formula, space group, case, method, result
TiRuSi, I4mm, -, HISS, electronic density of states near the Fermi level (within about 0.2 eV) 0.366 states/eV per atom; mean Fermi velocity ⟨v_F⟩ 3.888 10⁵ m/s
Bi3S3O2, I4/mmm, under biaxial strain of +0.8% in the (001) plane, DSH, theoretical smallest valence-to-conduction band gap at the same k-point 0.800 eV